1. Cs4CdHgTe4 (I222): LAK (remark: doubtful: it includes the strain energy of another functional's geometry) energy of mixing ΔE_mix (reference states: Cs2CdTe2 and Cs2HgTe2, both in space group Ibam) 0.610 meV/atom